Computed values

PBEsol ΔSCF on r²SCAN+rVV10 geometries run on clean Cu(111), surface Cu atom (bonded to 9 Cu, and to Cl and Mo of the adsorbate; 0.1 Å above the adsorbate-free surface's top heavy atom) beside the adsorbed product of the step MoOCl4 → MoOCl3* + Cl*, coverage 1.14 per nm² (remark: its lab check passed, but had no case like this; may be in another magnetic state; the product may have lower forms) finished: core-level Cu 2p3/2 binding energy (from the Fermi level, calibrated to one measured line) = 932.64 eV, core-level Cu 2p3/2 binding-energy shift (relative to the substrate's own line) = -0.17 eV